Computed values

We ran r2SCAN on orthorhombic tantalum(V) nitride and found that its position of the strongest infrared absorption band is 462 cm^-1, its intensity of the strongest IR band is 8698 km/mol, its ΣI_IR is 24835 km/mol and its max. polar LO freq. is 954 cm^-1.